[rev-vdW-DF2] Ru(PF3) on P-precovered Ru(0001) (5.9 P/nm²), in-plane cell area 1.02 nm² (remark: this method missed its lab check on clean surfaces; the surface itself rearranges): E_f (vs. Ru(s), HF(g), PH3(g), H2(g)) = -2.67 eV